First-principles data

## TiCu2Ga (Fm-3m)
TM results
theoretical band gap: 0.00 eV

## HfTiSi (P4/nmm)
HISS results
theoretical band gap: 0.00 eV

## rhombohedral In2Sc2O (R-3m, no. 166)
LDA results
density of states within about 0.2 eV of the Fermi level: 0.437 states/eV per atom

## trigonal K2GeSnBi2 (P3m1, no. 156)
optB86b-vdW results
remark: doubtful: the gap is so narrow that the bands may be crossed or inverted
theoretical smallest direct gap: 0.182 eV

## tetragonal Al2ZnY3 (P4/mmm, no. 123)
r2SCAN+rVV10+SOC results
density of states within about 0.2 eV of the Fermi level: 0.447 states/eV per atom

## tetragonal CuLaSr2 (P4mm, no. 99)
LDA results
volume: 33.1 Å³ per atom

## MgSc3O (Pmmm)
PBEsol results
density of states within about 0.2 eV of the Fermi level: 0.718 states/eV per atom
shear modulus (Hill average): 49.67 GPa
Young's modulus (Hill average): 122.6 GPa
Drude plasma energy (mean over directions): 3.223 eV
resistivity times mean free path, ρλ (mean over directions): 16.75 10⁻¹⁶ Ω m²
Poisson's ratio (Hill average): 0.234

## tetragonal WK2OCl5 (I4mm, no. 107), keeping the Rb2WOCl5 lattice
BLYP results
density of states within about 0.2 eV of the Fermi level: 0.438 states/eV per atom

## rhombohedral lutetium orthoaluminate (R3c, no. 161)
r2SCAN+D3(BJ)-ATM results
formation energy: -3.60 eV per atom

## tetragonal SnGa6ZnN8 (P-42m, no. 111)
PBEsol results
remark: doubtful
static dielectric constant: 12.0

## monoclinic TiSnSi2O7 (C2, no. 5)
SevenNet-0 (machine-learned potential) results
shear modulus (Hill average): 57.58 GPa
Young's modulus (Hill average): 150.2 GPa
Poisson's ratio (Hill average): 0.304
longitudinal speed of sound in a polycrystal: 7.034 km/s
transverse speed of sound in a polycrystal: 3.731 km/s
elastic Debye temperature: 539.0 K

## InScZnO4 (R3m)
r2SCAN results
theoretical smallest direct gap: 2.304 eV